DFT results

Formula	Symmetry	System	Theory	Remark	Result
rhombohedral Ni2Cu2Zn3Sn(01-18) slab	R-3m, rhombohedral	-	DFT (r2SCAN)	on (01−18), next to Ni and Zn	energy of H2's fragments side by side in r2SCAN -0.21 eV
orthorhombic Ge2ON2	Imm2, orthorhombic	-	r2SCAN+rVV10	-	formation energy -0.68 eV per atom
tetragonal TcFe2Pd5	I4/mmm, tetragonal	neutral V(Fe) center	DFT (r2SCAN)	-	change of the net moment by a vacancy 4.34 μB
triclinic CrC7O5NHF2	P-1, triclinic	-	r2SCAN+rVV10	-	density 2.01 g/cm³; energy above competing phases 496 meV/atom; cohesive energy 5.47 eV/atom
monoclinic NiRhBi4	P21/c, monoclinic	-	r2SCAN+rVV10	-	volume 24.1 Å³ per atom
tetragonal NaSrGaTeO6	I-4, tetragonal	-	NEVPT2	-	energy of Cr³⁺'s ⁴T2 band 1.80 eV; energy of Cr³⁺'s ⁴T1(F) band 2.78 eV
Mn2Pd3Pb	P4/nmm	-	DFT (r2SCAN)	-	volume 17.8 Å³ per atom
Tl2Ba3Mo3Re2O20	I41/a	-	DFT (r2SCAN)	-	formation energy -2.31 eV per atom
CdI2-type hafnium(IV) telluride(0001) slab	-	slab: large	DFT (r2SCAN)	-	adsorption energy of H by r2SCAN 1.11 eV; adsorption energy of OOH by r2SCAN 4.80 eV; adsorption energy of H less that of OOH by r2SCAN -3.69 eV
monoclinic Ca14Ti13O38H3(OH)	Pm, monoclinic	neutral V(Ti) center, Ti-rich	r2SCAN+U	-	formation energy 2.34 eV
trigonal Bi3Ga4S4	P312, trigonal	-	rev-vdW-DF2	-	density 5.55 g/cm³; energy above competing phases 52 meV/atom
orthorhombic Na2TiAs2	Ibam, orthorhombic	-	hybrid DFT (HSE06)	-	calculated least direct gap 0.83 eV